Computed values

Compound	System	Method	Remark	Core-level F 1s binding-energy shift (relative to F bonded to S in gaseous SF4, a mean over 4 such atoms) [eV]
am-Al2O3 with a surface OH concentration of 7.2 per nm²	F atom (in F2S; bonded to S; one of 2 alike) of reacted SF4 (split into F2OS (with O from the slab, with no bond to the surface), HF (with H from the slab, with no bond to the surface) and F (on Al)), areal coverage of 0.90 per square nanometer	HSE06 ΔSCF on r2SCAN+rVV10 geometries	not checked against measurements; one small patch, and a learned potential made the glass; the surface is metastable, as it has a lower form; other products may be lower	-1.82